Crystal, Space group, Case, Method, Remark, Volume [Å³ per atom]
Ti5W4Al, P4/mmm, -, DFT (LDA), -, 15.3
Ga6AlP6As, R3m, at a pressure of 2 GPa, hybrid DFT (HSE06), -, 20.2
MgYPd, P-62m, -, MS1, -, 21.7
Pt2Pd3Ni3, Pmmm, -, GAM, doubtful, 14.3
Mg8SSe7, P3m1, -4.5% biaxial strain in the (0001) plane, DFT (r2SCAN), -, 24.4
CaMoMnP2, I-4m2, -, DFT (PBEsol), -, 16.1
Ir2Ni, P-3m1, "biaxial ε_∥ = -0.75%, (11-20) plane", DFT (r2SCAN), -, 13.0
Cs2BaCdAs2, Pccm, -, DFT (r2SCAN), -, 38.2